Simulation summary

crystal & system & theory & remark & result \\
\hline
Co(0001) (clean surface) & surface Co atom (bonded to 9 Co, and to Ga of the adsorbate; level with the adsorbate-free surface's top heavy atom; one of 3 alike) beside reacted GaMe3 (split into CH3Ga (on Co) and 2 × CH3 (on Co)), at a coverage of 1.19/nm² & RPBE ΔSCF on r2SCAN+rVV10 geometries & its lab check passed, but had no case like this; other products may be lower; about the mean of a spin-split line & core-level Co 2p3/2 binding-energy shift (relative to the substrate's own line) -0.14 eV \\
CoSi2(111) (bare, Si-Co-Si termination) & surface Co atom (bonded to H and 7 Si; 0.5 Å below the adsorbate-free surface's top heavy atom) beside reacted HI (split into I (on Co and Si) and H (on Co)), at a coverage of 0.91/nm² & r2SCAN ΔSCF on r2SCAN+rVV10 geometries & its lab check passed, but had no case like this; other products may be lower & core-level Co 2p3/2 binding-energy shift (relative to the substrate's own line) -0.03 eV; initial-state part of the Co 2p3/2 shift (relative to the substrate's own line) 0.09 eV; final-state (screening) part of the Co 2p3/2 shift (relative to the substrate's own line) -0.12 eV \\